Computed values

LAK run on Mg₄PdAu₃Al₂ (C2, No. 5) (remark: doubtful: it includes the strain energy of another functional's geometry) finished: E_mix (ref. Mg₂Pd₂Al and Mg₂Au₂Al, both Immm) = -11.36 meV per atom